First-principles data

interstitial H in a-InGaZnO4 cooled at a rate of 270 K ps⁻¹, charge -1, with H bonded to Zn at 1.71 Å, In at 1.94 Å, and 2.67 Å from the nearest O
functional: DFT (r2SCAN)
remark: a learned potential made the glass; this method's wavenumbers just missed their lab check
highest-frequency H vibrational mode (harmonic): 1374 1/cm
Bader charge of the hydrogen atom: -0.46 e